Ba2AuAs (R-3m, no. 166) by PBEsol => transverse speed of sound in a polycrystal 1.472 km/s, elastic Debye temperature 148.0 K
CuIn3Sb2Te2 (P-4m2), -3% uniaxial strain along [100], other dimensions held by HISS => calculated smallest direct gap 0.899 eV, energy relative to the unstrained cell 8.360 meV/atom, uniaxial stress, positive in tension -2.827 GPa
WCuPtNi (I-4m2, no. 119) by PBEsol => elastic constant C13 236.0 GPa, elastic constant C33 367.0 GPa, elastic constant C44 123.5 GPa, Drude plasma energy (mean over directions) 3.812 eV, Drude plasma energy (in the basal plane) 4.451 eV, Drude plasma energy (along c) 1.994 eV
Li4Zn4AsP3 (Cm, no. 8) by HSE06 => formation energy -0.59 eV/atom
BAl4N2As3 (I-4m2, no. 119) by r2SCAN => density of states within about 0.2 eV of the Fermi level 0.115 states/eV per atom
HfZr2Co3Zn3In3 (Imm2, no. 44), biaxial ε∥ = +1.5%, (001) plane by r²SCAN+SOC => volume 16.2 Å³/atom
Li3Lu2ScPt3Sn3 (Imm2, no. 44) by PBEsol (remark: without LO-TO splitting) => highest zone-center phonon frequency 370 cm-1
TaNi2Si2 (I4/mmm, no. 139), same cell size and shape as HfNi2Si2 by HSE06 => density of states within about 0.2 eV of the Fermi level 0.298 states/eV per atom